DFT results

Q: What does optB86b-vdW give for Na6Mn2C2AsPO14 [Pm]?
A: The net spin moment is 0.38 Bohr magnetons per atom.

Q: What does BLYP give for the (101) surface of tetragonal Fe2B [I4/mcm] (8.0 Å film)?
A: The net spin moment is 1.26 Bohr magnetons per atom.

Q: What does r2SCAN give for Ni [Fm-3m]?
A: The net spin moment is 0.74 Bohr magnetons per atom.
Measurements on Ni (Fm-3m) find a saturation moment per atom of 0.604 μB (extrapolated to 0 K).

Q: What does LDA (VWN) give for TiAg3(111) [Pm-3m] (thickness t = 9.4 Å)?
A: The net spin moment is 0.43 Bohr magnetons per atom.

Q: What does PBEsol give for the (001) surface of FeCo2 [Cmcm] (8.1 Å film)?
A: The net spin moment is 1.94 Bohr magnetons per atom.

Q: What does PBEsol give for the (100) surface of Cu2MnSn [Ama2] (6.4 Å film) (remark: not the ground state)?
A: The net spin moment is 0.89 Bohr magnetons per atom.

Q: What does PBEsol give for Ce2IrFeSi2 [P-4m2]?
A: The net spin moment is 0.23 Bohr magnetons per atom.

Task: estimate the SCAN result for ordered Co3NiSi0.5Ge1.5 [Pm].
Answer: net spin moment 0.39 Bohr magnetons per atom

Task: estimate the vdW-DF2 result for ordered VAl0.5Ga0.5O3 [R3].
Answer: net spin moment 0.40 Bohr magnetons per atom

Q: What does LDA give for AlCo3 [Pm-3m]?
A: The net spin moment is 0.90 Bohr magnetons per atom.

Task: estimate the PBEsol result for a (010) film of FeCoNi (about 9 Å thick (on the ordered crystal's own axes), with Mn for the outermost Fe).
Answer: net spin moment 1.73 Bohr magnetons per atom

Q: What does HSE06 give for ZnVF5 [C2/c]?
A: The net spin moment is 0.29 Bohr magnetons per atom.